Calculated properties

Formula & Space group & System & Functional & Remark & Substitution energy [eV] \\
\hline
Y$_3$Ru$_3$Ga$_8$ & C2/m, #12 & Fe substitutional on Ru (FeRu) (4-fold site), 1/6 substitution & DFT-r2SCAN & - & 0.58 \\
Cu$_3$AsS$_4$ & I$\bar{4}$2m, #121 & Pt substitutional on Cu (PtCu) (site 1 of 2), 1/12 substitution & DFT-PBEsol & - & 0.93 \\
Zr$_6$FeGa$_2$ & P$\bar{6}$2m, #189 & Pb substitutional on Ga (PbGa), 1/6 substitution & DFT-PBEsol & - & 0.62 \\
PdAl$_2$ & Fm$\bar{3}$m, #225 & Fe substitutional on Pd (FePd), 1/16 substitution & MACE-MPA-0 (machine-learned potential) & - & 1.65 \\
La$_2$Si$_2$O$_7$ & P1, #1 & Se substitutional on O (SeO) (site 1 of 14), 1/28 substitution & DFT-HSE06 & - & 4.22 \\
Mn$_2$B & I4/mcm, #140 & vanadium substitutional on Mn, 1/16 substitution & DFT-r2SCAN & - & -0.87 \\
Nb4SnC2P & P-6m2 & In substituting for Sn, 1 in 4 & r2SCAN+SOC & - & -0.16 \\
ScZrIn & P6$_3$/mmc, #194 & Pb substitutional on In (PbIn), 1/12 substitution & DFT-PBEsol & - & -0.09 \\
cubic Zr$_3$N$_4$ & - & In substitutional on Zr (InZr), 1/12 substitution & DFT-PBEsol & - & 6.10 \\
RbGeF$_2$Cl & P2$_1$/m, #11 & Br substitutional on Cl (BrCl), 1/6 substitution & DFT-r2SCAN & - & 0.39 \\
1T-NbS2 & P-3m1 & Bi substituting for S, 1 in 18 & r2SCAN+rVV10 & doubtful: it includes the strain energy of another functional's geometry & 2.17 \\
MgNiAu$_6$ & P4/mmm, #123 & Co substitutional on Ni (CoNi), 1/4 substitution & DFT-PBEsol & - & 0.67 \\